Simulation summary

Calculations on ordered TiSi0.5Ge0.5 (Pmmm) (at 20 GPa) with DFT-LDA yield a DOS at EF of 0.471 states/eV per atom.